Formula	Symmetry	Case	Functional	Remark	E_vac − E_VBM [eV]
CdZn3Se2Te2	Cm, no. 8	(010) surface plane, slab thickness = 10.5 Å	r2SCAN	-	5.69
SnGeSi	Imma, no. 74	(010) surface plane, H-capped slab of thickness 6.3 Å	GAM	-	3.98
BaAgInP2	C2/m, no. 12	(001) surface plane, slab thickness = 9.1 Å	r2SCAN+D4	-	3.00
AlAsSiS	-	Ga substituting for Al in a sheet, 1 in 12	r2SCAN+D3(BJ)-ATM	doubtful	6.00
CaBiBS4	C2/m	sheet, 2 layers	HSE06+D3	-	6.57
Sn3Se3S	-	neutral Sn vacancy (next to 1 S and 3 Se) in a sheet, 28-atom cell	WC	doubtful	4.92
InGaAlP3	Cc, no. 9	(010) surface plane, slab thickness = 11.9 Å	r2SCAN	-	5.55
YBiO3	R-3, no. 148	(0001) surface plane, slab thickness = 9.8 Å	MS1	-	6.19
BiTeS	C2/m, no. 12	(001) surface plane, slab thickness = 11.3 Å	r2SCAN	-	4.48
K2Pb2Ge2O7	P-3	(10-10) surface, 15.0 Å film	HISS	-	6.09
Rb2MgCdF6	Fm-3m, no. 225	(110) surface plane, slab thickness = 6.0 Å	r2SCAN+D3(BJ)-ATM	-	7.21
CrSeI	Pmmn, no. 59	two-dimensional (2D) nanosheet, 1L	HSE06	-	6.08
CsMnBr3	P63/mmc, no. 194	(10-10) surface plane, slab thickness = 6.5 Å	r2SCAN+rVV10	not the ground state	5.12
Si3CSn2	Cm, no. 8	(010) surface plane, slab thickness = 3.8 Å	r2SCAN+SOC	-	4.95
TiVO4	C2221, no. 20	(110) surface plane, slab thickness = 13.8 Å	r2SCAN	-	5.38
MgPbSnS3	P3m1, no. 156	(11-20) surface plane, slab thickness = 9.9 Å	HSE06	-	4.52
MgZn2S3	Imm2	(010) surface, 17.4 Å film	sX-LDA	-	7.18
WMo2Se4Te2	-	sulfur dopant on a selenium site (site 2 of 4) in a sheet, 1-in-12 replacement	HSE06	doubtful	5.78
CsY2TlSe4	P-6m2, no. 187	(11-20) surface plane, slab thickness = 10.3 Å	PBEsol	-	4.11
ScSe2	-	Zr substituting for Sc in a sheet, 1 in 12	HISS	-	6.55
Si2GeSn	Fmm2	(010) surface, 9.7 Å film, hydrogen-capped	HSE06	-	4.74
K5AuI4	I4/mmm, no. 139	(100) surface plane, slab thickness = 9.8 Å	LDA	-	5.07
K2SnBr4	C2/m, no. 12	(100) surface plane, slab thickness = 6.2 Å	PBEsol	-	4.94
ordered HfS1.2Se0.8	C2/m, no. 12	two-dimensional (2D) nanosheet, 2-layer-thick film	r2SCAN+rVV10	-	6.24
Ga5PAs2Sb2	Cm, no. 8	(010) surface plane, slab thickness = 8.2 Å	BEEF-vdW	-	5.08
Sc2Te3	R-3, no. 148	(10-10) surface plane, slab thickness = 8.1 Å	vdW-DF-cx	-	5.06
Cu2SnCl6	-	neutral Cu vacancy in a sheet, 36-atom cell	HSE06	doubtful	6.52
Ba2AuP	Fm-3m, no. 225	(110) surface plane, slab thickness = 13.8 Å	MS1	-	2.95
Co2V2O7	C2/m, no. 12	(110) surface plane, slab thickness = 9.8 Å	r2SCAN+rVV10	-	6.50
BaPb2C2O6F2	R-3m	sheet, 2 layers	HSE12s	-	6.09
Sn2NiF6	-	platinum dopant on a nickel site in a sheet, 1-in-4 replacement	N12	doubtful	6.31
Rb2AgBiCl6	I4/m	(100) surface, 14.6 Å film	SG4	-	5.74